Calculations on Au₂(SeO₃)₂(SeO₄) in Cmc2₁, orthorhombic with r2SCAN+rVV10 yield a bulk modulus B_0 of 43 GPa.
With r2SCAN, we obtain for TiAs in P6₃/mmc, hexagonal a bulk modulus B_0 of 127 GPa.
With r2SCAN, we obtain for GaTaN₂ in P6₃/mmc, hexagonal a bulk modulus B_0 of 300 GPa.
Calculations on CaGa₂I₆ in R3, rhombohedral with r2SCAN+rVV10 yield a bulk modulus B_0 of 11 GPa.
With PBEsol, we obtain for Hf4ZrN5 in I4/m a bulk modulus B_0 of 282 GPa.
With r2SCAN, we obtain for InAl₇N₈ in Cm, monoclinic a bulk modulus B_0 of 199 GPa.
With r2SCAN, we obtain for Hf6CN2 in P-31m a bulk modulus B_0 of 191 GPa.
Calculations on BeIn₂O₄ in Pnma, orthorhombic with r2SCAN yield a bulk modulus B_0 of 163 GPa.